| Compound | Space group | Functional | Net magnetic moment [μB per atom] |
|---|---|---|---|
| Li₃Fe(PO₄)₂ | C2/m | r2SCAN+U | 0.00 |
| intermetallic Mn₄CuBi₄ | P3̄m1 | r2SCAN+rVV10 | 1.80 |